- Sr4Ir2CdIn3 intermetallic (Cm): HSE06 formation energy -0.4 eV per atom